MoPI (No. 186), freestanding sheet, 3-layer stack
functional: r2SCAN
remark: doubtful
work function: 3.35 eV